Calculated properties

According to HSE06-D3(BJ)//r²SCAN+rVV10, the reaction O-H* + In(acac)3 → O-In(acac)2* + Hacac (first ligand exchange) on α-cristobalite SiO$_2$(101) surface with 4.9 single silanol groups/nm² (in-plane supercell area of 1.63 nm²) has a slab ε$_{LUMO}$ referenced to the vacuum level (after the step, any evolved gas removed) of -2.19 eV.